Simulation summary

Calculations on NiPd7Al8 [Cm] with AM05 yield a calculated energy band gap of 0.00 eV.